{"compound": "half-Heusler LaPtBi", "space_group": "F-43m", "method": "DFT (PBE)", "magnetic moment per atom [μ_B/atom]": 0.00}
{"compound": "SrCa2Pt", "space_group": "Pnma", "method": "DFT (r2SCAN)", "heat of formation [eV atom⁻¹]": -0.59}
{"compound": "−2% strained Pt(111)", "method": "RPBE with the computational hydrogen electrode", "ORR overpotential [V]": 0.470}
{"compound": "SrPdBi", "space_group": "No. 62", "method": "r2SCAN+rVV10", "heat of formation [eV atom⁻¹]": -0.83}
{"compound": "AgCdInS₃", "space_group": "No. 160", "method": "DFT (r2SCAN)", "crystal density [g/cm³]": 5.18, "decomposition energy (negative if stable) [meV per atom]": 61, "cohesive energy of the solid [eV atom⁻¹]": 3.13}
{"compound": "Al Σ5(310) with Co and Y", "method": "VASP (PBEsol)", "γGB [J/m2]": -0.726, "solute segregation energy ΔE_seg [eV per solute]": -1.03, "grain boundary expansion [Å]": 1.34}
{"compound": "BaAuSb (0001)", "space_group": "No. 194", "method": "r2SCAN+rVV10", "γ_surf [J/m2]": 0.93}
{"compound": "ErTaOs₂ (001)", "space_group": "No. 123", "method": "RPBE", "nitrogen adsorption energy calculated with the RPBE functional [eV]": -0.69}
{"compound": "BeGa₂Br₄", "space_group": "No. 4", "method": "r2SCAN+rVV10", "electron density-of-states effective mass [m₀]": 1.11, "electron effective mass in the lightest direction [m₀]": 0.54, "maximum directional electron effective mass [m₀]": 1.15, "vertical energy gap from the conduction band edge to the next band up [eV]": 0.36, "density of states effective mass of holes mdh [m₀]": 2.14, "smallest principal effective mass of holes [m₀]": 1.03}
{"compound": "ZnInIO₆", "space_group": "No. 149", "method": "r2SCAN+rVV10", "atomic volume [Å³/atom]": 11.5}
{"compound": "BaScPb", "space_group": "I4/mmm", "method": "r2SCAN+rVV10", "crystal density [g/cm³]": 6.23, "decomposition energy (negative if stable) [meV per atom]": 35, "cohesive energy of the solid [eV atom⁻¹]": 3.79}
{"compound": "Si: the Si(001) surface with 1 B and 4 Cl added, structure acdfeb", "method": "Our DFT code (PBEsol)", "E − E_start [eV]": 0.04}